Compound, Symmetry, Case, Functional, Remark, Substitution energy [eV]
H3Ti2Zr, Pm, "substitutional molybdenum on the titanium site (site 2 of 2), 1 in 8", SevenNet-l3i5 (machine-learned potential), -, 1.3
NbSe4W, P-3m1, "substitutional vanadium on the tungsten site, 1 in 6", MACE-MPA-0 (machine-learned potential), doubtful: it includes the strain energy of another functional's geometry, -0.4
NbO5Ta, Pm, "substitutional hydrogen on the oxygen site (next to 2 Ta), 1 in 20", r²SCAN, -, 4.1
Ga2SSe, P3m1, "substitutional bromine on the sulfur site (site 1 of 2), 1 in 8", DFT-LDA, doubtful: it includes the strain energy of another functional's geometry, 1.0
GeSi3Ti2, P2, "substitutional bismuth on the germanium site (site 1 of 2), 1 in 6", MACE-MPA-0 (machine-learned potential), -, 1.9
Al2As5In4Sb, P1, "substitutional tin on the aluminum site (site 1 of 2), 1 in 4", r²SCAN, doubtful, 1.3
YBi2O4Br, P4/mmm, "S substituting for Br, 1 in 4", GGA-PBEsol, -, 2.5
Cd2STe, P3m1, "substitutional indium on the cadmium site (next to 3 S and 1 Te), under +3% of biaxial strain in the (0001) plane (on the ordered crystal's own axes), 1 in 18", GGA-PBEsol, -, 0.4
MgO2Zn, C2, "substitutional indium on the zinc site (site 3 of 3), 1 in 9", GGA-PBEsol, -, 1.0
khatyrkite (Al2Cu), -, "substitutional gallium on the aluminum site, 1 in 16", MACE-MPA-0 (machine-learned potential), -, 0.1
Ga3Al3As2Sb4, P1, "Sn substituting for Sb (site 2 of 4), 1 in 8", GGA-PBEsol, -, 0.8
CoNiSi3V, R3m, "substitutional titanium on the vanadium site, 1 in 4", GGA-PBEsol, -, -0.7
CSi3, P3m1, "substitutional boron on the silicon site (site 6 of 6), 1 in 24", GGA-PBE, -, -1.5
BaCd2CTe, P3m1, "Br substituting for Te, 1 in 6", SevenNet-0+D3(BJ) (machine-learned potential), -, -0.9
wurtzite AlN, P63mc, "Cd substituting for Al, 1 in 18", DFT-LDA, -, 6.2
CGeSi4, P3m1, "substitutional arsenic on the germanium site, 1 in 4", optB88-vdW, doubtful: it includes the strain energy of another functional's geometry, 0.9
CSZr2 MAX phase, P63/mmc, "substitutional phosphorus on the sulfur site, 1 in 8", r²SCAN, doubtful, 1.1
HfZr3N4, Pmmm, "C substituting for N (site 3 of 3), 1 in 16", AM05, doubtful: it includes the strain energy of another functional's geometry, 1.9
SiTi, Cmmm, "substitutional antimony on the silicon site, 1 in 16", PET-OMat-S (machine-learned potential), -, 1.0
SeTe7W4, Pm, "substitutional molybdenum on the tungsten site (site 1 of 4), 1 in 8", PET-OMat-S (machine-learned potential), doubtful: it includes the strain energy of another functional's geometry, -0.6
AlGaLa2O6, R-3, "substitutional mercury on the gallium site, 1 in 4", MACE-MPA-0 (machine-learned potential), -, 5.9
Pb4SSe2Te, Pmmm, "As substituting for S, 1 in 4", r²SCAN, doubtful, 1.6
Hf2SSe2Te, P3m1, "substitutional antimony on the tellurium site, 1 in 4", r²SCAN, doubtful: it includes the strain energy of another functional's geometry, 1.5
zinc-blende AlP, -, "substitutional silicon on the aluminum site, 1 in 16", DFT-LDA, doubtful: it includes the strain energy of another functional's geometry, 1.7